DFT results

V segregated to the coincidence interface between Mo(001) and TiN(001), one impurity atom per 0.79 nm², near-coincidence match of 8:9 surface cells, in-plane rotation 45°, misfit accommodated by straining TiN -0.7% and -0.7%
functional: PBEsol
remark: the same calculation in r2SCAN missed its lab check; an idealized interface, with no sites tried inside the TiN
free-surface minus interface segregation energy per solute atom (Rice-Wang, negative = embrittling), with the solute on the Mo fracture surface: 0.16 eV